Relaxed structures from a DFT study of Pb on Ge's site at the perfect screw dislocation in Ge (Fd-3m)

They can include metastable forms and reference structures, such as a clean host or a free molecule. Learned potentials proposed many of the starting structures, and made any amorphous part.

The defect in the dipole's cell (Ge575Pb), relaxed in r2SCAN:
576
Lattice="21.2816 -19.7002 2.0054 20.7081 19.7002 -2.014 0 0 16.0607" pbc="T T T"
Ge 30.169 10.258 -0.998
Ge 27.835 9.482 -0.769
Ge 13.868 6.902 -0.66
Ge 13.873 9.36 -0.725
Ge 25.519 6.196 -0.559
Ge 16.191 10.201 -0.584
Ge 23.174 10.287 -0.564
Ge 16.19 12.661 -0.55
Ge 25.486 13.592 -0.604
Ge 18.554 6.136 -0.488
Ge 20.867 6.983 -0.476
Ge 20.857 9.442 -0.521
Ge 23.166 12.748 -0.513
Ge 18.503 13.506 -0.472
Ge 18.586 3.679 -0.342
Ge 18.478 15.964 -0.337
Ge 20.783 16.823 -0.313
Ge 20.72 19.278 -0.056
Ge 14.19 -0.475 0.05
Ge 16.448 0.379 -0.033
Ge 40.817 0.405 0.001
Ge 5.839 0.473 0.085
Ge 30.079 0.555 0.282
Ge 25.752 -3.662 0.409
Ge 14.115 -2.939 0.374
Ge 5.718 2.921 0.373
Ge 36.233 3.683 0.392
Ge 28.071 -2.817 0.551
Pb 33.743 2.734 0.625
Ge 8.05 3.67 0.629
Ge 11.825 -6.295 0.75
Ge 11.836 -3.875 0.67
Ge 8.048 6.149 0.732
Ge 30.461 -6.976 0.869
Ge 31.343 6.971 0.886
Ge 10.361 9.418 1.01
Ge 31.356 9.433 0.956
Ge 9.47 -6.982 1.089
Ge 10.362 6.951 1.091
Ge 32.777 -6.175 1.227
Ge 28.99 6.28 1.222
Ge 12.698 10.19 1.236
Ge 32.777 -3.696 1.326
Ge 28.978 3.859 1.296
Ge 26.676 10.291 1.29
Ge 7.063 -2.773 1.441
Ge 12.754 2.798 1.404
Ge 15.052 6.106 1.398
Ge 17.364 9.398 1.442
Ge 24.349 9.472 1.426
Ge 26.674 12.76 1.35
Ge 22.04 6.167 1.539
Ge 17.372 6.94 1.492
Ge 24.355 7.013 1.46
Ge 19.68 10.243 1.485
Ge 19.669 12.701 1.53
Ge 15.019 13.466 1.451
Ge 21.982 13.546 1.52
Ge 4.749 -3.64 1.564
Ge 35.122 -2.975 1.597
Ge 26.7 2.92 1.587
Ge 15.071 3.644 1.55
Ge 10.755 -0.567 1.674
Ge 19.759 2.855 1.702
Ge 22.063 3.708 1.679
Ge 21.95 16.004 1.664
Ge 34.993 -0.531 1.872
Ge 26.634 0.456 1.91
Ge 17.541 -0.455 2.036
Ge 24.376 -0.397 1.993
Ge 2.294 0.44 1.988
Ge 12.972 0.369 1.964
Ge 19.842 0.402 1.982
Ge 37.303 0.374 1.975
Ge 6.974 -0.339 2.116
Ge 20.051 -16.839 2.273
Ge 22.354 -15.983 2.296
Ge 22.238 -3.695 2.303
Ge 17.595 -2.911 2.278
Ge 24.543 -2.842 2.346
Ge 22.325 -13.525 2.434
Ge 19.961 -6.992 2.44
Ge 22.274 -6.151 2.449
Ge 15.287 -3.756 2.384
Ge 37.305 2.826 2.371
Ge 4.55 3.742 2.387
Ge 17.68 -12.737 2.478
Ge 24.639 -12.684 2.51
Ge 17.662 -10.283 2.531
Ge 24.636 -10.223 2.544
Ge 19.977 -9.448 2.485
Ge 15.301 -6.213 2.525
Ge 15.365 -13.571 2.571
Ge 26.957 -6.921 2.619
Ge 10.625 -2.892 2.616
Ge 12.984 -9.497 2.739
Ge 26.953 -9.379 2.685
Ge 12.987 -7.046 2.744
Ge 29.31 -3.651 2.689
Ge 29.295 -6.126 2.811
Ge 9.202 3.007 2.763
Ge 32.435 3.726 2.849
Ge 32.523 6.171 2.85
Ge 30.096 0.604 2.934
Ge 9.104 0.597 3.048
Ge 30.172 10.27 3.024
Ge 33.983 -7.058 3.233
Ge 8.297 -6.126 3.167
Ge 11.55 6.113 3.17
Ge 8.314 -3.652 3.285
Ge 30.122 3.013 3.265
Ge 11.554 3.642 3.315
Ge 27.839 7.022 3.295
Ge 13.866 9.396 3.297
Ge 27.842 9.482 3.278
Ge 31.621 -2.887 3.352
Ge 13.874 6.93 3.363
Ge 16.193 10.205 3.435
Ge 23.172 10.278 3.448
Ge 25.483 13.579 3.398
Ge 18.547 6.127 3.524
Ge 25.519 6.201 3.466
Ge 20.862 6.975 3.534
Ge 20.854 9.434 3.49
Ge 16.186 12.662 3.469
Ge 23.165 12.738 3.498
Ge 18.497 13.514 3.545
Ge 36.293 -3.781 3.599
Ge 3.545 -2.837 3.633
Ge 16.263 2.816 3.617
Ge 25.536 3.743 3.594
Ge 38.592 -2.915 3.694
Ge 23.232 2.893 3.709
Ge 18.574 3.668 3.669
Ge 18.473 15.975 3.683
Ge 20.778 16.825 3.708
Ge 38.535 -0.454 3.93
Ge 27.968 -0.34 3.864
Ge 3.381 -0.392 3.986
Ge 21.005 -0.421 4.021
Ge 16.309 0.37 3.989
Ge 23.287 0.439 3.99
Ge 33.96 0.377 3.999
Ge 40.839 0.402 3.989
Ge 20.696 19.279 3.988
Ge 13.99 -0.491 4.099
Ge 5.638 0.46 4.067
Ge 23.529 -16.807 4.277
Ge 18.902 -16.028 4.336
Ge 18.764 -3.73 4.304
Ge 21.07 -2.876 4.279
Ge 31.748 -0.564 4.302
Ge 18.791 -6.188 4.441
Ge 25.744 -3.64 4.421
Ge 14.112 -2.939 4.389
Ge 5.716 2.923 4.391
Ge 36.067 3.649 4.425
Ge 18.841 -13.565 4.464
Ge 25.811 -13.501 4.521
Ge 21.156 -12.718 4.454
Ge 21.146 -10.256 4.496
Ge 23.464 -9.414 4.537
Ge 16.476 -7.027 4.52
Ge 23.455 -6.952 4.483
Ge 28.06 -2.776 4.537
Ge 14.167 -12.784 4.635
Ge 16.481 -9.485 4.555
Ge 25.775 -6.107 4.579
Ge 11.779 -3.688 4.646
Ge 33.745 2.802 4.627
Ge 28.131 -12.686 4.695
Ge 14.164 -10.328 4.697
Ge 28.131 -10.228 4.708
Ge 7.995 3.86 4.684
Ge 11.78 -6.167 4.751
Ge 8.003 6.28 4.763
Ge 30.468 -6.984 4.889
Ge 31.339 6.991 4.917
Ge 30.46 -9.446 4.963
Ge 10.366 9.429 5.025
Ge 31.347 9.447 4.983
Ge 9.464 -6.964 5.113
Ge 10.358 6.968 5.099
Ge 32.822 -6.295 5.224
Ge 32.831 -3.874 5.298
Ge 29.03 6.163 5.259
Ge 12.695 10.211 5.279
Ge 26.656 10.317 5.304
Ge 7.074 -2.815 5.421
Ge 29.002 3.684 5.386
Ge 15.051 6.088 5.41
Ge 24.342 9.472 5.443
Ge 26.656 12.773 5.37
Ge 12.764 2.758 5.451
Ge 17.371 6.93 5.508
Ge 24.345 7.013 5.478
Ge 17.366 9.391 5.455
Ge 19.683 10.24 5.498
Ge 19.675 12.701 5.539
Ge 15.017 13.482 5.467
Ge 21.991 13.549 5.531
Ge 4.756 -3.661 5.564
Ge 35.112 -2.94 5.594
Ge 26.683 2.922 5.622
Ge 15.08 3.621 5.568
Ge 22.031 6.171 5.553
Ge 9.074 0.551 5.688
Ge 19.751 2.857 5.713
Ge 22.055 3.713 5.69
Ge 21.963 16.009 5.673
Ge 35.185 -0.473 5.912
Ge 26.829 0.473 5.895
Ge 17.535 -0.457 6.001
Ge 6.858 -0.387 5.979
Ge 24.511 -0.39 6.004
Ge 19.818 0.402 5.97
Ge 37.444 0.377 6.002
Ge 12.854 0.324 6.128
Ge 2.289 0.437 6.057
Ge 20.075 -16.845 6.298
Ge 22.373 -15.992 6.315
Ge 22.247 -3.689 6.322
Ge 17.587 -2.911 6.284
Ge 22.333 -13.532 6.449
Ge 15.282 -3.759 6.403
Ge 24.559 -2.836 6.373
Ge 37.28 2.822 6.357
Ge 4.551 3.741 6.403
Ge 17.662 -12.754 6.496
Ge 24.647 -12.689 6.526
Ge 17.652 -10.294 6.547
Ge 19.97 -9.453 6.503
Ge 19.961 -6.994 6.459
Ge 15.3 -6.216 6.532
Ge 22.277 -6.148 6.467
Ge 15.341 -13.591 6.604
Ge 24.636 -10.231 6.559
Ge 26.952 -6.95 6.627
Ge 9.205 2.874 6.629
Ge 12.977 -9.492 6.725
Ge 26.961 -9.416 6.693
Ge 12.978 -7.033 6.709
Ge 29.271 -3.659 6.674
Ge 32.506 3.642 6.744
Ge 29.275 -6.131 6.819
Ge 10.627 -3.02 6.779
Ge 32.519 6.119 6.843
Ge 31.718 -0.61 6.944
Ge 30.163 10.27 7.043
Ge 10.726 -0.611 7.063
Ge 8.276 -6.123 7.192
Ge 31.624 -3.022 7.222
Ge 11.531 6.108 7.176
Ge 33.977 -7.032 7.297
Ge 8.275 -3.654 7.333
Ge 11.514 3.635 7.297
Ge 27.826 7.037 7.264
Ge 13.873 9.359 7.303
Ge 27.832 9.488 7.266
Ge 30.191 2.88 7.392
Ge 13.869 6.901 7.369
Ge 16.192 10.2 7.443
Ge 25.486 13.593 7.426
Ge 18.554 6.135 7.543
Ge 25.515 6.197 7.476
Ge 20.857 9.442 7.509
Ge 23.174 10.287 7.466
Ge 16.191 12.658 7.473
Ge 23.166 12.748 7.517
Ge 36.279 -3.759 7.598
Ge 3.568 -2.841 7.637
Ge 16.279 2.824 7.643
Ge 25.518 3.74 7.623
Ge 20.866 6.983 7.554
Ge 18.504 13.506 7.556
Ge 38.583 -2.911 7.717
Ge 23.216 2.892 7.719
Ge 18.584 3.678 7.688
Ge 18.479 15.965 7.69
Ge 20.785 16.821 7.716
Ge 33.85 0.325 7.869
Ge 38.531 -0.457 8
Ge 3.523 -0.393 8.006
Ge 20.979 -0.423 8.01
Ge 27.849 -0.387 8.03
Ge 16.448 0.379 7.998
Ge 23.279 0.434 7.956
Ge 40.813 0.404 8.032
Ge 20.722 19.277 7.971
Ge 14.19 -0.475 8.08
Ge 5.84 0.473 8.114
Ge 23.528 -16.806 8.308
Ge 18.878 -16.021 8.328
Ge 18.755 -3.727 8.315
Ge 21.061 -2.877 8.29
Ge 30.066 0.551 8.322
Ge 25.75 -3.664 8.44
Ge 14.115 -2.938 8.405
Ge 5.724 2.921 8.404
Ge 36.074 3.624 8.43
Ge 18.843 -13.564 8.475
Ge 25.814 -13.501 8.546
Ge 21.157 -12.72 8.463
Ge 21.144 -10.262 8.508
Ge 23.461 -9.42 8.55
Ge 16.465 -7.03 8.536
Ge 23.452 -6.961 8.499
Ge 18.781 -6.187 8.455
Ge 16.472 -9.49 8.571
Ge 25.772 -6.126 8.592
Ge 28.068 -2.816 8.584
Ge 33.759 2.757 8.572
Ge 14.146 -12.773 8.651
Ge 14.144 -10.305 8.711
Ge 11.836 -3.873 8.7
Ge 8.055 3.67 8.659
Ge 28.126 -12.665 8.762
Ge 28.128 -10.211 8.755
Ge 11.824 -6.292 8.781
Ge 8.049 6.149 8.762
Ge 30.463 -6.972 8.898
Ge 31.346 6.977 8.92
Ge 30.464 -9.439 8.98
Ge 10.361 9.417 9.038
Ge 31.354 9.439 8.99
Ge 9.467 -6.973 9.124
Ge 10.363 6.951 9.12
Ge 32.778 -6.172 9.254
Ge 28.981 3.86 9.337
Ge 28.992 6.281 9.254
Ge 12.698 10.188 9.263
Ge 26.671 10.296 9.323
Ge 32.777 -3.693 9.353
Ge 12.754 2.798 9.434
Ge 15.051 6.106 9.428
Ge 26.672 12.764 9.382
Ge 7.063 -2.771 9.47
Ge 17.371 6.94 9.522
Ge 24.351 7.016 9.492
Ge 17.363 9.399 9.47
Ge 24.346 9.475 9.457
Ge 19.679 10.243 9.515
Ge 15.018 13.468 9.467
Ge 21.982 13.547 9.55
Ge 4.75 -3.64 9.594
Ge 35.11 -2.942 9.612
Ge 26.701 2.921 9.625
Ge 15.071 3.645 9.58
Ge 22.037 6.168 9.57
Ge 19.669 12.701 9.559
Ge 10.755 -0.566 9.704
Ge 19.752 2.855 9.732
Ge 22.054 3.708 9.709
Ge 21.95 16.004 9.693
Ge 34.984 -0.492 9.899
Ge 26.63 0.456 9.945
Ge 24.372 -0.399 10.025
Ge 2.295 0.439 10.016
Ge 12.972 0.37 9.994
Ge 19.84 0.401 10.013
Ge 37.303 0.373 10.013
Ge 17.54 -0.455 10.067
Ge 6.974 -0.338 10.145
Ge 20.043 -16.84 10.304
Ge 22.35 -15.984 10.327
Ge 22.234 -3.7 10.333
Ge 17.594 -2.912 10.309
Ge 15.287 -3.756 10.414
Ge 24.539 -2.845 10.377
Ge 37.258 2.822 10.386
Ge 4.552 3.741 10.415
Ge 22.323 -13.526 10.464
Ge 17.656 -12.767 10.508
Ge 24.638 -12.685 10.541
Ge 19.965 -9.462 10.515
Ge 19.954 -7.002 10.47
Ge 22.268 -6.158 10.479
Ge 15.334 -13.608 10.603
Ge 17.647 -10.305 10.561
Ge 24.634 -10.225 10.574
Ge 26.954 -6.924 10.649
Ge 15.3 -6.213 10.555
Ge 10.625 -2.89 10.646
Ge 26.951 -9.382 10.715
Ge 29.307 -3.657 10.719
Ge 32.544 3.642 10.69
Ge 12.982 -9.495 10.77
Ge 12.987 -7.044 10.775
Ge 29.292 -6.13 10.842
Ge 9.204 3.007 10.794
Ge 32.54 6.114 10.844
Ge 30.094 0.593 10.962
Ge 30.167 10.281 11.049
Ge 9.104 0.598 11.078
Ge 8.294 -6.116 11.199
Ge 11.551 6.113 11.2
Ge 33.983 -7.06 11.259
Ge 8.313 -3.645 11.317
Ge 30.192 3.003 11.254
Ge 11.555 3.642 11.346
Ge 27.839 7.024 11.324
Ge 13.865 9.396 11.327
Ge 27.84 9.485 11.308
Ge 31.619 -2.902 11.38
Ge 13.874 6.931 11.393
Ge 25.481 13.581 11.43
Ge 25.517 6.203 11.496
Ge 20.853 9.436 11.521
Ge 16.192 10.209 11.462
Ge 23.169 10.28 11.48
Ge 16.183 12.667 11.493
Ge 23.163 12.739 11.529
Ge 36.29 -3.779 11.605
Ge 16.261 2.817 11.648
Ge 25.523 3.745 11.619
Ge 18.545 6.129 11.555
Ge 20.86 6.976 11.565
Ge 18.496 13.514 11.574
Ge 38.592 -2.916 11.72
Ge 3.545 -2.836 11.663
Ge 23.223 2.892 11.736
Ge 18.572 3.669 11.7
Ge 18.472 15.974 11.711
Ge 20.777 16.826 11.737
Ge 27.966 -0.345 11.897
Ge 38.541 -0.456 11.961
Ge 3.381 -0.392 12.015
Ge 16.309 0.371 12.019
Ge 23.285 0.438 12.021
Ge 33.962 0.361 12.036
Ge 40.842 0.4 12.016
Ge 20.697 19.28 12.016
Ge 13.99 -0.49 12.13
Ge 21.003 -0.423 12.052
Ge 5.638 0.46 12.097
Ge 23.532 -16.808 12.302
Ge 18.866 -16.029 12.348
Ge 18.763 -3.733 12.334
Ge 21.069 -2.878 12.309
Ge 31.747 -0.583 12.323
Ge 14.113 -2.938 12.419
Ge 5.716 2.923 12.42
Ge 18.834 -13.568 12.493
Ge 25.811 -13.503 12.55
Ge 21.151 -12.722 12.482
Ge 21.14 -10.261 12.525
Ge 16.474 -7.03 12.55
Ge 23.451 -6.956 12.513
Ge 18.789 -6.191 12.471
Ge 25.74 -3.644 12.45
Ge 36.068 3.646 12.46
Ge 16.478 -9.49 12.585
Ge 23.459 -9.419 12.566
Ge 25.771 -6.112 12.609
Ge 28.056 -2.784 12.567
Ge 33.746 2.796 12.588
Ge 14.163 -12.787 12.66
Ge 28.131 -12.689 12.724
Ge 14.162 -10.331 12.727
Ge 28.129 -10.232 12.738
Ge 11.779 -3.686 12.676
Ge 7.995 3.859 12.715
Ge 11.78 -6.165 12.782
Ge 8.003 6.279 12.793
Ge 30.465 -6.991 12.919
Ge 31.346 6.979 12.911
Ge 30.458 -9.451 12.993
Ge 31.347 9.439 12.99
Ge 9.462 -6.956 13.142
Ge 10.358 6.966 13.129
Ge 10.365 9.427 13.055
Ge 32.822 -6.307 13.252
Ge 32.83 -3.89 13.325
Ge 29.038 6.154 13.278
Ge 12.694 10.208 13.311
Ge 26.656 10.318 13.335
Ge 29.013 3.673 13.373
Ge 15.05 6.089 13.441
Ge 26.656 12.773 13.401
Ge 7.073 -2.812 13.453
Ge 12.764 2.759 13.483
Ge 17.37 6.934 13.539
Ge 24.344 7.014 13.508
Ge 17.364 9.396 13.485
Ge 24.342 9.473 13.473
Ge 19.682 10.241 13.529
Ge 15.018 13.475 13.498
Ge 4.755 -3.659 13.596
Ge 35.121 -2.975 13.609
Ge 26.686 2.921 13.63
Ge 15.08 3.622 13.6
Ge 22.031 6.172 13.583
Ge 19.673 12.702 13.57
Ge 21.989 13.55 13.562
Ge 9.073 0.551 13.719
Ge 19.749 2.857 13.743
Ge 22.053 3.713 13.72
Ge 21.961 16.011 13.705
Ge 35.208 -0.524 13.915
Ge 26.83 0.473 13.924
Ge 17.535 -0.457 14.032
Ge 6.857 -0.385 14.011
Ge 24.512 -0.391 14.033
Ge 19.817 0.402 14
Ge 37.451 0.371 14.033
Ge 2.29 0.437 14.086
Ge 12.854 0.324 14.159
Ge 20.068 -16.845 14.304
Ge 22.368 -15.994 14.331
Ge 17.587 -2.911 14.314
Ge 15.282 -3.76 14.432
Ge 22.247 -3.69 14.352
Ge 24.558 -2.837 14.403
Ge 37.321 2.824 14.368
Ge 4.546 3.741 14.43
Ge 22.331 -13.534 14.476
Ge 17.66 -12.755 14.527
Ge 19.969 -9.453 14.534
Ge 19.96 -6.994 14.489
Ge 22.276 -6.149 14.497
Ge 15.341 -13.593 14.629
Ge 24.644 -12.693 14.555
Ge 17.651 -10.295 14.578
Ge 24.631 -10.236 14.588
Ge 15.3 -6.217 14.561
Ge 32.437 3.681 14.634
Ge 26.956 -9.424 14.722
Ge 12.978 -7.034 14.738
Ge 26.943 -6.961 14.656
Ge 29.255 -3.686 14.702
Ge 9.204 2.874 14.661
Ge 12.977 -9.493 14.753
Ge 29.265 -6.151 14.849
Ge 10.627 -3.02 14.81
Ge 32.512 6.134 14.849
Ge 31.689 -0.667 14.953
Ge 10.726 -0.611 15.094
Ge 8.276 -6.122 15.223
Ge 31.604 -3.065 15.248
Ge 11.53 6.108 15.208
Ge 33.976 -7.035 15.329
Ge 11.513 3.635 15.328
Ge 27.831 7.031 15.286
Ge 8.275 -3.653 15.365
Ge 30.172 2.88 15.392
Ge 36.282 -3.77 15.629
Ge 25.525 3.738 15.64
Ge 38.584 -2.915 15.748
Ge 3.566 -2.84 15.669
Ge 16.281 2.825 15.674
Ge 23.221 2.892 15.745
Ge 33.851 0.144 15.854
Ge 38.536 -0.461 16.031
Ge 3.521 -0.391 16.038
Ge 20.98 -0.422 16.039
Ge 23.28 0.435 15.985
Ge 27.859 -0.385 16.057
Ge 23.521 -16.805 16.331
Ge 18.906 -16.018 16.343
Ge 18.756 -3.726 16.345
Ge 21.062 -2.876 16.32
Ge 18.848 -13.56 16.503
Ge 21.161 -12.717 16.492
Ge 21.147 -10.259 16.538
Ge 23.453 -6.959 16.529
Ge 18.782 -6.185 16.485
Ge 25.812 -13.502 16.575
Ge 16.474 -9.488 16.602
Ge 23.463 -9.418 16.58
Ge 16.466 -7.029 16.566
Ge 25.773 -6.125 16.622
Ge 14.149 -12.777 16.677
Ge 14.145 -10.307 16.739
Ge 28.125 -12.666 16.792
Ge 28.126 -10.213 16.785
Ge 30.463 -9.442 17.011
